Simulation summary

Within DFT-LDA, monoclinic In$_{5}$CP$_{2}$N$_{2}$ in C2/m, no. 12 (remark: doubtful: it includes the strain energy of another functional's geometry) is found to have an alloy formation enthalpy from the I4/m parent compounds In$_{5}$CN$_{4}$ and In$_{5}$CP$_{4}$ of 122.1 meV per atom.